First-principles data

## CrLiRbO4 [P31c], F_O defect (5-fold site), F doping level: 4.17%
DD-RSH-CAM results
computed electronic gap between occupied and empty levels: 6.441 eV
total spin magnetic moment of the cell: 1 μB
largest local magnetic moment (spin contribution): 1.131 μB

## In3Ga2As3Sb2 [F222], Fe substituting for Ga, 1 in 6
GGA-PBEsol results
remark: doubtful: the moment doesn't fit the electron count, so bands are partly filled on this k-mesh
computed electronic gap between occupied and empty levels: 0.000 eV

## ordered Ge0.6875Si0.3125 [P3m1]
optB86b-vdW results
computed electronic gap between occupied and empty levels: 0.089 eV

## ordered Mg0.5Zn0.5S0.75Te0.25 [P3m1], Zn_i^{×} defect, 32-atom simulation cell
MS-B86bl results
computed electronic gap between occupied and empty levels: 0.000 eV

## Sc3CrS6 [R-3], Br substituting for S, 4.17% Br
HSE results
computed electronic gap between occupied and empty levels: 0.927 eV
total spin magnetic moment of the cell: 13 μB
largest local magnetic moment (spin contribution): 3.523 μB

## ordered Hf0.5Zr0.25Ti0.25S2 [P1], As_S defect (site 8 of 8), 1-in-16 replacement
vdW-DF2 results
computed electronic gap between occupied and empty levels: 0.000 eV

## ordered Si0.5Ge0.5 [P1], Va_Ge^{×} defect (site 2 of 7), 28-atom simulation cell
GFN1-xTB (tight binding) results
remark: doubtful: a label or description may not fit the structure that was computed
computed electronic gap between occupied and empty levels: 0.000 eV

## YLi3As2 [C2/m], Sb_As defect, 1-in-8 replacement
SOGGA results
computed electronic gap between occupied and empty levels: 0.024 eV

## MoVO5 [P4/n], F_O defect (1-fold site), F doping level: 5%
AK13 results
computed electronic gap between occupied and empty levels: 0.678 eV

## ordered In0.5Ga0.5As0.375Sb0.625 [Cm], Se_Sb defect (site 1 of 4), Se doping level: 20%
r2SCAN+D3(BJ)-ATM results
computed electronic gap between occupied and empty levels: 0.000 eV

## ordered GaAs0.75Sb0.25 [P1]
WC results
remark: doubtful: the k-points may have missed a band edge, or a crossing of bands
computed electronic gap between occupied and empty levels: 0.127 eV

## In6N3PAs2 [Cm]
r2SCAN+D3(BJ)-ATM results
remark: doubtful: the k-points may have missed a band edge, or a crossing of bands
computed electronic gap between occupied and empty levels: 0.037 eV

## ordered InP0.125As0.875 [R3m], Zn_In defect (site 8 of 8), Zn doping level: 12.5%
HSE results
computed electronic gap between occupied and empty levels: 0.000 eV

## ordered WSe0.75Te1.25 [P3m1], Sb_Te defect (site 3 of 5), 1-in-15 replacement
vdW-DF-C09 results
computed electronic gap between occupied and empty levels: 0.000 eV

## MnYbSb2 [P4/nmm], Pb_Sb defect (8-fold site), 1-in-16 replacement
MS1 results
remark: 4f levels left out
computed electronic gap between occupied and empty levels: 0.000 eV

## MnB2TiO6 [R-3], Li_i^{×} defect, 40-atom simulation cell
SCAN+rVV10 results
remark: doubtful: the run may have ended in a false, metastable or unconverged electronic or spin state
computed electronic gap between occupied and empty levels: 0.000 eV

## SrBi2O6 [P-31m], Ru substituting for Bi, 1 in 6
AM05 results
computed electronic gap between occupied and empty levels: 0.279 eV

## AlHg2CuS4 [I-4], Au_Hg defect (site 2 of 2), 1-in-10 replacement
B3PW91 results
computed electronic gap between occupied and empty levels: 0.701 eV
total spin magnetic moment of the cell: 0.994 μB
largest local magnetic moment (spin contribution): 0.229 μB

## rock-salt SnSe [Fm-3m], I_Se defect, 1-in-16 replacement
HSE results
computed electronic gap between occupied and empty levels: 0.000 eV

## Sc3Y5As8 [R-3m], Va_Y^{×} defect (site 2 of 3), 32-atom simulation cell
GGA-PBEsol results
computed electronic gap between occupied and empty levels: 0.000 eV

## Pb3SnSe4 [Cmmm], Bi substituting for Pb (site 2 of 2), 16.7% Bi
HSE results
computed electronic gap between occupied and empty levels: 0.000 eV

## Fe2CdO4 [I41/amd], F_i^{×} defect, 28-atom simulation cell
GGA-PBEsol results
computed electronic gap between occupied and empty levels: 0.000 eV

## AlB5P5As [Pm], neutral P vacancy (site 3 of 5), 24-atom cell
HSE results
computed electronic gap between occupied and empty levels: 0.000 eV

## NaFr2AsBr6 [Fm-3m], Va_Na^{×} defect, 40-atom simulation cell
HSE results
computed electronic gap between occupied and empty levels: 0.000 eV